First-principles data

* vacancy-ordered double perovskite Cs2I6Sn(111) surface, thickness t = 13.9 Å: PET-OMat-S (machine-learned potential) surface energy 0.02 J/m²
* MoN2Zr(11-20) surface (P-6m2), thickness t = 7.3 Å: DFT-LDA (remark: doubtful: it includes the strain energy of another functional's geometry) surface energy 2.52 J/m²
* monoclinic HfO2 (P21/c), (010) surface, 7.8 Å film: GGA-PBE surface energy 2.44 J/m²
* IrO2(001) surface (Pa-3), thickness t = 12.2 Å: SevenNet-0 (machine-learned potential) surface energy 1.04 J/m²
* chalcopyrite CuGaSe2(110) surface (I-42d), thickness t = 6.0 Å: PET-OMAD-S (machine-learned potential) surface energy 0.35 J/m²
* Al2Ba3Si2(010) surface (Immm), thickness t = 5.1 Å: r²SCAN (remark: doubtful: it includes the strain energy of another functional's geometry) surface energy 0.66 J/m²
* GeNiPdSi(010) surface (P21/m), thickness t = 5.1 Å: PET-OMat-S (machine-learned potential) surface energy 1.18 J/m²
* cubic F2Sr(111) surface (Fm-3m), thickness t = 13.3 Å: PBEsol+D3(BJ) surface energy 0.70 J/m²; vs measured: surface energy 0.42 J/m² (single crystal, (111) face, cleavage)